{"compound": "LaAuAsH", "space_group": "P3m1", "method": "WC", "remark": "doubtful: the gap is so narrow that the bands may be inverted", "direction-averaged hole mass m_h (harmonic mean) [m_0]": 0.132}
{"compound": "ScAl4N5", "space_group": "Immm", "method": "r²SCAN+rVV10", "direction-averaged hole mass m_h (harmonic mean) [m_0]": 0.502}
{"compound": "Au2AsPO8", "space_group": "P-4", "method": "rSCAN", "direction-averaged hole mass m_h (harmonic mean) [m_0]": 2.725, "AuAsO4–AuPO4 mixing energy (I-4 endmembers as reference) [meV atom⁻¹]": 7.476}
{"compound": "Cd5S2Te3", "space_group": "Imm2", "method": "r²SCAN+SOC", "direction-averaged hole mass m_h (harmonic mean) [m_0]": 0.213}